DFT-LDA predicts that wurtzite AlN with Be on 8.33% of the cation sites and Sn on 8.33% of the cation sites (stress-free, one quasi-random Al40Be4Sn4N48 cell, lowest unconstrained path found for polarization reversal in 48 formula units) (remark: not checked against measurements) has a ferroelectric switching barrier of 86.8 meV per formula unit.